{"formula": "K₄SnO₄", "sg": "P-1", "xc": "r²SCAN", "mean Bader charge on potassium atoms [e]": 0.83, "mean Bader charge on tin atoms [e]": 2.23, "mean Bader charge on oxygen atoms [e]": -1.38}
{"formula": "LiAcVN3", "sg": "Cmcm", "xc": "r²SCAN", "mean Bader charge on lithium atoms [e]": 0.87, "mean Bader charge on actinium atoms [e]": 2.05, "mean Bader charge on vanadium atoms [e]": 1.93, "mean Bader charge on nitrogen atoms [e]": -1.61}
{"formula": "Rh5GaAl4", "sg": "P4/mmm", "xc": "r²SCAN", "mean Bader charge on rhodium atoms [e]": -1.80, "mean Bader charge on gallium atoms [e]": 0.65, "mean Bader charge on aluminum atoms [e]": 2.09}
{"formula": "Na2PuAgSb2", "sg": "Pmc21", "xc": "r2SCAN+rVV10", "mean Bader charge on sodium atoms [e]": 0.80, "mean Bader charge on plutonium atoms [e]": 1.35, "mean Bader charge on silver atoms [e]": -0.34, "mean Bader charge on antimony atoms [e]": -1.31}